Computed values

With r²SCAN+rVV10, we obtain for BaAgSeF (space group P4/nmm) a density of 6.48 g/cm³, an energy above competing phases of -64 meV/atom and a cohesive energy of 4.55 eV/atom.
Calculations on CuCdSeI (space group P-3m1) with r²SCAN+D4 yield a density of 5.69 g/cm³.
With r2SCAN meta-GGA, we obtain for FeNi3N (space group Pm-3m) a density of 7.87 g/cm³, an energy above competing phases of 174 meV/atom, a cohesive energy of 4.62 eV/atom and a states at Fermi level of 0.97 per eV per atom.
With r2SCAN meta-GGA, we obtain for α-CaAlF5 a density of 2.95 g/cm³, an energy above competing phases of 5 meV/atom and a cohesive energy of 5.46 eV/atom.
With r2SCAN meta-GGA, we obtain for rock-salt ZnO (space group Fm-3m) a density of 6.96 g/cm³, an energy above competing phases of 103 meV/atom and a cohesive energy of 3.69 eV/atom. Measurements on it find a density of 6.91 g/cm³ (rock salt). Measurements on ZnO (P63mc) find a cohesive energy of 728.18 kJ/mol, or 3.7735 eV per atom (atomisation enthalpy at 298 K).
With r²SCAN+rVV10, we obtain for K2Na2Se3S3 (space group P1) a density of 3.04 g/cm³, an energy above competing phases of 30 meV/atom and a cohesive energy of 3.01 eV/atom.
With r2SCAN meta-GGA, we obtain for HfZr3 (space group P-6m2) (non-spin-polarized) a density of 8.05 g/cm³ and a states at Fermi level of 1.384 per eV per atom.
Calculations on Hg4NbCl6 (space group P-31m) with r²SCAN+rVV10 yield a density of 6.75 g/cm³, an energy above competing phases of 27 meV/atom, a cohesive energy of 2.58 eV/atom and a states at Fermi level of 0.12 per eV per atom.